When Al4GeO8 in C2/m (+2% uniaxial strain along [100]) is calculated with DFT-HSE06, the calculated energy gap is 5.92 eV.
When Cu₂GaAlSe₃S in #1 is calculated with PET-OMat-S (machine-learned potential), the bulk modulus is 66 GPa.